Within transition-state theory on rev-vdW-DF2//r2SCAN+rVV10 (no better than guessing on published processes), the initial uptake of (benzene)(1,3-cyclohexadiene)ruthenium after the inhibitor acetylacetone (enol) (100 Pa; a full layer wherever it stays) on bare Ru(0001) vs. methylated amorphous SiO₂ standing in for SiOCH, σ(Si-CH₃) = 2.8 nm⁻², σ(OH) = 1.4 nm⁻² (P_prec = 10 Pa) (remark: this method missed its lab check on sticking probabilities; first steps on ideal surfaces, not a film's selectivity; one patch of a glass that a learned potential made; the limits are for a further step that takes 1 s or no time; the slab may have a lower form; this approach missed its lab check on selectivity; uptake on Ru(0001) may be too high; uptake on SiOCH may be too low) is found to have a log10 uptake-rate ratio, Ru(0001) over SiOCH, at 150 °C (lower bound) of 2.7, a log10 uptake-rate ratio, Ru(0001) over SiOCH, at 250 °C (lower bound) of 2.4, a log10 uptake-rate ratio, Ru(0001) over SiOCH, at 350 °C (lower bound) of 2.2, an upper bound on log10 of the uptake-rate ratio, Ru(0001) to SiOCH, at 150 °C of 6.0, an upper bound on log10 of the uptake-rate ratio, Ru(0001) to SiOCH, at 250 °C of 7.6 and an upper bound on log10 of the uptake-rate ratio, Ru(0001) to SiOCH, at 350 °C of 8.7.